{"compound": "reaction RuO(tmm)* → Ru(tmm)* + O* on Ru(10-15)", "system": "tmm: trimethylenemethane", "method": "harmonic transition-state theory on r2SCAN+rVV10//rev-vdW-DF2", "remark": "the same calculation in rev-vdW-DF2 missed its lab check on barriers", "log10 of the forward rate constant in s⁻¹ (200 °C)": 4.1, "log10 of the forward rate constant in s⁻¹ (300 °C)": 5.7, "log10 of the forward rate constant in s⁻¹ (400 °C)": 6.8, "log10 of the backward rate constant in s⁻¹ (300 °C, per site at unit coverages)": 4.8}
{"compound": "reaction Al(C2H5)(hfac)* → Al(hfac)* + C2H5* on Al-terminated θ-CuAl2(001)", "system": "hfac: hexafluoroacetylacetonate", "method": "harmonic transition-state theory on r2SCAN+rVV10//rev-vdW-DF2", "remark": "the same calculation in rev-vdW-DF2 missed its lab check on barriers", "log10 of the forward rate constant in s⁻¹ (200 °C)": -0.7, "log10 of the forward rate constant in s⁻¹ (300 °C)": 1.6, "log10 of the forward rate constant in s⁻¹ (400 °C)": 3.3, "log10 of the backward rate constant in s⁻¹ (300 °C, per site at unit coverages)": 8.6}
{"compound": "the reaction CH3CH(CH2)NC(CH3)NCH(CH3)CH3* → CH3CH(CH3)NC(CH3)NC(CH2)CH3* + H* on Co/Si-terminated CoSi(100)", "method": "harmonic transition-state theory on rev-vdW-DF2", "remark": "this method missed its lab check on barriers; the barrier may be too low, as DFT didn't follow the whole path", "log10 of the forward rate constant in s⁻¹ (200 °C)": 5.5, "log10 of the forward rate constant in s⁻¹ (300 °C)": 6.8, "log10 of the forward rate constant in s⁻¹ (400 °C)": 7.7, "log10 of the backward rate constant in s⁻¹ (300 °C, per site at unit coverages)": 5.1}
{"compound": "Al–N(CH3)2 bond cleavage in Al(N(CH3)2)2I* giving Al(N(CH3)2)I* + N(CH3)2* on the Al termination of Al3Ta(110)", "method": "harmonic transition-state theory on RPBE//rev-vdW-DF2", "log10 of the forward rate constant in s⁻¹ (200 °C)": 3.8, "log10 of the forward rate constant in s⁻¹ (300 °C)": 5.4, "log10 of the forward rate constant in s⁻¹ (400 °C)": 6.6, "log10 of the backward rate constant in s⁻¹ (300 °C, per site at unit coverages)": 5.2, "log10 of the reaction probability per collision from the gas (300 °C)": -1.6}
{"compound": "bond-breaking step that turns adsorbed CH2C into adsorbed CHC plus hydrogen adatom on Al/Ni-terminated NiAl(110)", "method": "harmonic transition-state theory on rev-vdW-DF2", "remark": "this method missed its lab check on barriers", "log10 of the forward rate constant in s⁻¹ (200 °C)": 4.5, "log10 of the forward rate constant in s⁻¹ (300 °C)": 5.9, "log10 of the forward rate constant in s⁻¹ (400 °C)": 7.0, "log10 of the backward rate constant in s⁻¹ (300 °C, per site at unit coverages)": 6.6}
{"compound": "the reaction HCHO* → CH2* + O* on Ir(111) precovered with 13.6 F per nm²", "system": "1.03 nm² cell", "method": "harmonic transition-state theory on RPBE//rev-vdW-DF2", "remark": "the barrier may be too high, as the path starts above the reactants' lowest state", "log10 of the forward rate constant in s⁻¹ (200 °C)": -5.7, "log10 of the forward rate constant in s⁻¹ (300 °C)": -2.6, "log10 of the forward rate constant in s⁻¹ (400 °C)": -0.3, "log10 of the backward rate constant in s⁻¹ (300 °C, per site at unit coverages)": 11.7}
{"compound": "dissociation of adsorbed O3 into adsorbed O2 and O on O-precovered Rh(111) (6.0 O atoms per nm²)", "system": "1.01 nm² cell", "method": "harmonic transition-state theory on RPBE//rev-vdW-DF2", "remark": "an adsorbed state may be short-lived; it may split as it lands", "log10 of the forward rate constant in s⁻¹ (200 °C)": 12.6, "log10 of the forward rate constant in s⁻¹ (300 °C)": 12.7, "log10 of the forward rate constant in s⁻¹ (400 °C)": 12.7}
{"compound": "AlH(CH3)F* ⟶ Al(CH3)F* + H* at the Al-terminated (110) facet of γ-phase TiAl", "method": "harmonic transition-state theory on RPBE//rev-vdW-DF2", "log10 of the forward rate constant in s⁻¹ (200 °C)": 12.6, "log10 of the forward rate constant in s⁻¹ (300 °C)": 12.6, "log10 of the forward rate constant in s⁻¹ (400 °C)": 12.7, "log10 of the backward rate constant in s⁻¹ (300 °C, per site at unit coverages)": 8.4, "log10 of the reaction probability per collision from the gas (300 °C)": 0.0}
{"compound": "surface reaction CHNH* → CH* + NH* on the N termination of ε-phase TaN(10-11)", "method": "harmonic transition-state theory on rev-vdW-DF2", "remark": "this method missed its lab check on barriers", "log10 of the forward rate constant in s⁻¹ (200 °C)": -3.8, "log10 of the forward rate constant in s⁻¹ (300 °C)": -0.8, "log10 of the forward rate constant in s⁻¹ (400 °C)": 1.3, "log10 of the backward rate constant in s⁻¹ (300 °C, per site at unit coverages)": -9.1}
{"compound": "the reaction Co(PF2)(PF3)* → Co(PF3)* + PF2* on Al/Co-terminated CoAl(110)", "method": "harmonic transition-state theory on RPBE//rev-vdW-DF2", "remark": "an earlier saddle may be higher", "log10 of the forward rate constant in s⁻¹ (200 °C)": 7.5, "log10 of the forward rate constant in s⁻¹ (300 °C)": 8.5, "log10 of the forward rate constant in s⁻¹ (400 °C)": 9.1, "log10 of the backward rate constant in s⁻¹ (300 °C, per site at unit coverages)": 9.2}
{"compound": "MoI(a) → Mo(a) + I(a) dissociation step on the Si-terminated (112) facet of tetragonal MoSi2", "method": "harmonic transition-state theory on r2SCAN+rVV10//rev-vdW-DF2", "remark": "the same calculation in rev-vdW-DF2 missed its lab check on barriers", "log10 of the forward rate constant in s⁻¹ (200 °C)": 3.3, "log10 of the forward rate constant in s⁻¹ (300 °C)": 4.9, "log10 of the forward rate constant in s⁻¹ (400 °C)": 6.0, "log10 of the backward rate constant in s⁻¹ (300 °C, per site at unit coverages)": 11.5}
{"compound": "the reaction MoO2(C2H4)Br* → MoO2Br* + C2H4* on Mo(110)", "method": "harmonic transition-state theory on optB88-vdW//rev-vdW-DF2", "remark": "the same calculation in rev-vdW-DF2 missed its lab check on barriers", "log10 of the forward rate constant in s⁻¹ (200 °C)": 8.9, "log10 of the forward rate constant in s⁻¹ (300 °C)": 9.7, "log10 of the forward rate constant in s⁻¹ (400 °C)": 10.3, "log10 of the backward rate constant in s⁻¹ (300 °C, per site at unit coverages)": 7.1}
{"compound": "decomposition of adsorbed Al(Me-amd)Cl2 into adsorbed Al(Me-amd)Cl and one chlorine adatom on the Al/Rh-terminated (110) surface of RhAl", "system": "Me-amd: N,N'-dimethylacetamidinate", "method": "harmonic transition-state theory on r2SCAN+rVV10//rev-vdW-DF2", "remark": "the same calculation in rev-vdW-DF2 missed its lab check on barriers", "log10 of the forward rate constant in s⁻¹ (200 °C)": 12.8, "log10 of the forward rate constant in s⁻¹ (300 °C)": 12.9, "log10 of the forward rate constant in s⁻¹ (400 °C)": 13.0, "log10 of the backward rate constant in s⁻¹ (300 °C, per site at unit coverages)": 10.3, "log10 of the reaction probability per collision from the gas (300 °C)": 0.0}
{"compound": "the reaction Mo(CH3C(CH2)(CH3)N)((CH3)3CN)* → Mo((CH3)3CN)* + CH3C(CH2)(CH3)N* on Si-terminated Mo3Si(110)", "method": "harmonic transition-state theory on optB88-vdW//rev-vdW-DF2", "remark": "the same calculation in rev-vdW-DF2 missed its lab check on barriers", "log10 of the forward rate constant in s⁻¹ (200 °C)": 3.5, "log10 of the forward rate constant in s⁻¹ (300 °C)": 5.3, "log10 of the forward rate constant in s⁻¹ (400 °C)": 6.5, "log10 of the backward rate constant in s⁻¹ (300 °C, per site at unit coverages)": 6.0}
{"compound": "CH2CHC* → CHCHC* + H* on the Si-terminated TaSi2(10-12) surface", "method": "harmonic transition-state theory on rev-vdW-DF2", "remark": "this method missed its lab check on barriers; the surface itself rearranges", "log10 of the forward rate constant in s⁻¹ (200 °C)": 7.4, "log10 of the forward rate constant in s⁻¹ (300 °C)": 8.3, "log10 of the forward rate constant in s⁻¹ (400 °C)": 9.0, "log10 of the backward rate constant in s⁻¹ (300 °C, per site at unit coverages)": 4.6}
{"compound": "conversion of adsorbed ScBr3 and adsorbed AlI2 into adsorbed AlBrI2 and adsorbed ScBr2 on Al/Sc-terminated Al3Sc(111)", "method": "harmonic transition-state theory on optB88-vdW//rev-vdW-DF2", "remark": "the same calculation in rev-vdW-DF2 missed its lab check on barriers; the barrier may be too low, as DFT didn't follow the whole path", "log10 of the forward rate constant in s⁻¹ (200 °C, per site at unit coverages)": 5.3, "log10 of the forward rate constant in s⁻¹ (300 °C, per site at unit coverages)": 6.7, "log10 of the forward rate constant in s⁻¹ (400 °C, per site at unit coverages)": 7.8, "log10 of the backward rate constant in s⁻¹ (300 °C, per site at unit coverages)": 13.1}
{"compound": "the reaction Ni(CO)4* + O* → Ni(CO)3* + CO2* on Ni(111)", "method": "harmonic transition-state theory on rev-vdW-DF2", "remark": "this method missed its lab check on barriers; the barrier may be far too high, as the path may not begin at the reactant's lowest pose; only an estimate, as no saddle converged; a reactant or product has no intact minimum", "log10 of the forward rate constant in s⁻¹ (200 °C, per site at unit coverages)": 2.7, "log10 of the forward rate constant in s⁻¹ (300 °C, per site at unit coverages)": 4.4, "log10 of the forward rate constant in s⁻¹ (400 °C, per site at unit coverages)": 5.7}
{"compound": "elementary step SiBr3CH3* + * → SiBr3* + CH3* on tetragonal WSi2(112) with Si termination", "method": "harmonic transition-state theory on rev-vdW-DF2", "remark": "this method missed its lab check on barriers", "log10 of the forward rate constant in s⁻¹ (200 °C)": -1.9, "log10 of the forward rate constant in s⁻¹ (300 °C)": 0.8, "log10 of the forward rate constant in s⁻¹ (400 °C)": 2.7, "log10 of the backward rate constant in s⁻¹ (300 °C, per site at unit coverages)": -10.6, "log10 of the reaction probability per collision from the gas (300 °C)": -11.9}
{"compound": "bond-breaking step that turns adsorbed CH3CHCHC into adsorbed CH3CCHC plus hydrogen adatom on Al/Ir-terminated IrAl(110)", "method": "harmonic transition-state theory on r2SCAN+rVV10//rev-vdW-DF2", "remark": "the same calculation in rev-vdW-DF2 missed its lab check on barriers", "log10 of the forward rate constant in s⁻¹ (200 °C)": 4.2, "log10 of the forward rate constant in s⁻¹ (300 °C)": 5.8, "log10 of the forward rate constant in s⁻¹ (400 °C)": 6.9, "log10 of the backward rate constant in s⁻¹ (300 °C, per site at unit coverages)": 3.3}
{"compound": "the reaction C2H5* → CH3* + CH2* on Si-terminated PtSi(011) (axes b < a < c)", "method": "harmonic transition-state theory on optB88-vdW//rev-vdW-DF2", "remark": "the same calculation in rev-vdW-DF2 missed its lab check on barriers", "log10 of the forward rate constant in s⁻¹ (200 °C)": -14.3, "log10 of the forward rate constant in s⁻¹ (300 °C)": -9.6, "log10 of the forward rate constant in s⁻¹ (400 °C)": -6.2, "log10 of the backward rate constant in s⁻¹ (300 °C, per site at unit coverages)": -7.0}
{"compound": "F transfer to the surface (TiF4* → TiF3* + F*) on the Si-terminated C54-TiSi2(111) slab with a preadsorbed Si adlayer of 8.8 atoms nm⁻²", "system": "1.36 nm² cell", "method": "harmonic transition-state theory on r2SCAN+rVV10//rev-vdW-DF2", "remark": "the same calculation in rev-vdW-DF2 missed its lab check on clean surfaces' barriers; DFT didn't follow the whole path; the saddle is mainly another motion than the bond's breaking", "log10 of the forward rate constant in s⁻¹ (200 °C)": 6.1, "log10 of the forward rate constant in s⁻¹ (300 °C)": 7.1, "log10 of the forward rate constant in s⁻¹ (400 °C)": 7.7, "log10 of the backward rate constant in s⁻¹ (300 °C, per site at unit coverages)": 5.9, "log10 of the reaction probability per collision from the gas (300 °C)": -5.5}
{"compound": "elementary step Si(CH3)(OH)* + * → SiCH3* + OH* on W(110)", "method": "harmonic transition-state theory on RPBE//rev-vdW-DF2", "log10 of the forward rate constant in s⁻¹ (200 °C)": 11.5, "log10 of the forward rate constant in s⁻¹ (300 °C)": 11.8, "log10 of the forward rate constant in s⁻¹ (400 °C)": 11.9, "log10 of the backward rate constant in s⁻¹ (300 °C, per site at unit coverages)": 5.7}
{"compound": "the reaction Ru(chd)(CO)2* → Ru(chd)(CO)* + CO* on Ru/Si-terminated CsCl-type RuSi(110)", "system": "chd: 1,3-cyclohexadiene", "method": "harmonic transition-state theory on r2SCAN+rVV10//rev-vdW-DF2", "remark": "the same calculation in rev-vdW-DF2 missed its lab check on barriers", "log10 of the forward rate constant in s⁻¹ (200 °C)": 10.6, "log10 of the forward rate constant in s⁻¹ (300 °C)": 10.9, "log10 of the forward rate constant in s⁻¹ (400 °C)": 11.1, "log10 of the backward rate constant in s⁻¹ (300 °C, per site at unit coverages)": 6.6}
{"compound": "reaction ZrCl4* + Si* → ZrCl3* + SiCl* on Si-terminated ZrSi2(021) (axes c < a < b)", "method": "harmonic transition-state theory on optB88-vdW//rev-vdW-DF2", "remark": "the same calculation in rev-vdW-DF2 missed its lab check on barriers", "log10 of the forward rate constant in s⁻¹ (200 °C, per site at unit coverages)": 5.2, "log10 of the forward rate constant in s⁻¹ (300 °C, per site at unit coverages)": 6.5, "log10 of the forward rate constant in s⁻¹ (400 °C, per site at unit coverages)": 7.4, "log10 of the backward rate constant in s⁻¹ (300 °C, per site at unit coverages)": 4.1}